DFT results

r2SCAN+rVV10 predicts that a substitutional Sb impurity at the Si site (Sb(Si)) in ZnIn6SiN8 [P-42m, No. 111] (1 in every 4 substituted) (remark: doubtful: it includes the strain energy of another functional's geometry) has a ΔE_sub of 4.2 eV.